When a P-on-N substitution (site 4 of 4) in Hf2Ti5N7 (R-3m) (14.3% P substitution) is calculated with GGA-PBEsol, the density of states within about 0.4 eV of the Fermi level is 0.423 states/eV per atom. We ran HSE06 on Nb5Te4 (110) (I4/m) (thickness t = 21.8 Å) (remark: doubtful: it includes the strain energy of another functional's geometry) and found that its surface energy is 0.36 J/m². We ran GGA-PBEsol on TaSnSe2 (P-6m2) and found that its bulk modulus is 70 GPa. When ScPd4ZnGa2 (Immm) is calculated with GGA-PBEsol, the volume is 14.8 Å³ per atom. When a neutral Al antisite on the Ti site in Ti2MoAl (P4/mmm) (32-atom supercell, referenced to the pure elements) is calculated with r²SCAN, the defect formation energy is 0.44 eV. We ran PBEsol+SOC on cobalt tellurite (CoTeO3) (Pnma) (remark: not the ground state) and found that its largest spin moment on one atom is 2.554 μB and its largest orbital moment on one atom, in size is 0.188 μB. We ran r2SCAN+D3(BJ) on a N-on-S substitution in ZrSn2S6 (P-31m) (substituted fraction x = 1/18) and found that its lattice constant a is 6.361 Å, its lattice constant c is 5.780 Å, its mean distance from the doped site to its 3 nearest neighbours is 2.087 Å and its change in volume per atom is -3.473 %. We ran LDA on ordered Ga0.5Al0.5N (Pna21) and found that its calculated smallest direct gap is 3.158 eV. When a neutral Al-on-Zn antisite in ZnGaAlSe3Te (P1) (35-atom cell) is calculated with r²SCAN, the mean outward shift of the defect site's first shell of neighbours is -0.042 Å and the largest shift of a host atom is 0.074 Å. When ordered Ba2As0.5P0.5 (101) (P4/mmm) (thickness t = 8.8 Å) is calculated with r2SCAN+D3(BJ), the electron affinity is 1.83 eV. When ScAg8Zn4 (C2/m) is calculated with r²SCAN, the lattice constant a is 10.57 Å, the lattice constant b is 9.232 Å and the lattice constant c is 5.140 Å. We ran LDA on the (11-20) surface of SrMgZn2Ge2 (P-3m1) (6.4 Å film) and found that its calculated band gap is 0.00 eV. We ran r2SCAN-L on the neutral Ar interstitial in Ti8CN4 (R-3m) (26 atoms per supercell) and found that its density of states within about 0.4 eV of the Fermi level is 0.567 states/eV per atom. We ran MACE-MPA-0 (machine-learned potential) on Hf3Ir2RhAl3 (P-62m) and found that its bulk modulus is 170 GPa. We ran MS0 on a F-on-O substitution (next to 2 Al, 1 Mg and 1 Zn) in MgZnAl4O8 (R3m) (substituted fraction x = 1/16) and found that its calculated widest gap near the Fermi level is 3.521 eV and its calculated gap between filled and empty levels is 0.000 eV. When a Sb-on-Ga substitution in 2H-gallium(III) arsenide (substituted fraction x = 1/18) is calculated with r²SCAN (remark: doubtful), the net spin moment of the cell is 0.250 μB and the largest spin moment on one atom is 0.028 μB. We ran LDA on the neutral Cu interstitial in K2ZnTe2 (C2/c) (30-atom supercell, referenced to the pure elements) (remark: doubtful: it includes the strain energy of another functional's geometry) and found that its defect formation energy is 2.00 eV. When Zr3NbO (R-3m) is calculated with r2SCAN+D3(BJ)-ATM, the density of states within about 0.4 eV of the Fermi level is 0.736 states/eV per atom. We ran HISS on a neutral vacant O site (3-fold site) in YWO4 (C2/c) (24 atoms per supercell) (remark: doubtful: the average over energy may be far from the value at the Fermi level itself, and can even change the other way) and found that its density of states within about 0.4 eV of the Fermi level is 0.076 states/eV per atom. When a (001) slab of Sc2NiAl4Si2 (ca. 9 Å thick, in the ordered crystal's own setting, outermost Sc sites occupied by Mg) is calculated with GGA-PBEsol (remark: doubtful), the density of states within about 0.2 eV of the Fermi level is 0.271 states/eV per atom. We ran HSE06 on a neutral vacant Ba site (13-fold site) in Ba3SnO (Imma) (30-atom supercell, referenced to the pure elements) (remark: doubtful: it includes the strain energy of another functional's geometry) and found that its defect formation energy is 2.02 eV. We ran GAM on zirconium monogermanide (ZrGe) (Cmcm) and found that its density of states within about 0.2 eV of the Fermi level is 0.314 states/eV per atom and its mean Fermi velocity is 4.117 10⁵ m/s. When Rb2TiBr4I2 (001) (C2/m) (thickness t = 12.4 Å) is calculated with HSE06, the calculated smallest direct gap is 2.413 eV. When a Sc-on-Ca substitution (next to 4 As and 6 Pt) in CaPtAs (Pmc21) (substituted fraction x = 1/8) is calculated with r²SCAN, the lattice constant a is 4.319 Å, the lattice constant b is 8.633 Å, the lattice constant c is 6.714 Å, the mean distance from the doped site to its 10 nearest neighbours is 2.988 Å and the change in volume per atom is -2.094 %. We ran optB88-vdW on an In-on-Pd substitution (next to 4 Ag, 2 Nb and 6 Pd) in NbPd5Ag2 (I4/mmm) (substituted fraction x = 1/20) (remark: doubtful: it includes the strain energy of another functional's geometry) and found that its substitution energy is 0.05 eV. When Sc6Zn5Si (Cmmm) is calculated with r²SCAN, the volume is 18.2 Å³ per atom. We ran MEAM (force field) on TiV5 (110) (C2/m) (thickness t = 14.5 Å) and found that its surface energy is 2.41 J/m². When Ca2Nb4IrPt3 (Amm2) is calculated with r²SCAN (remark: doubtful: it relaxed to a cell whose proportions differ from the given one's by over 8%), the density of states within about 0.4 eV of the Fermi level is 0.817 states/eV per atom, the shear modulus (Hill average) is 48.20 GPa, the Young's modulus (Hill average) is 129.4 GPa, the highest zone-centre vibration of the computed cell is 276.4 cm⁻¹, the energy of mixing from CaNb2Ir2 and CaNb2Pt2 in the I4/mmm structure is 14.98 meV/atom and the Poisson's ratio (Hill average) is 0.342. We ran HSE06 on In6AlGaSb8 (Amm2) and found that its calculated band gap is 0.51 eV. We ran r²SCAN on SrAs (Immm) and found that its volume is 32.8 Å³ per atom. When a neutral vacant S site (site 3 of 5) in a sheet of Hf2TiS5Se (27 atoms per supercell) is calculated with GGA-PBEsol (remark: doubtful), the work function is 5.13 eV. We ran GGA-PBEsol on MgNiO3 (Pnma) and found that its elastic Debye temperature is 711.0 K.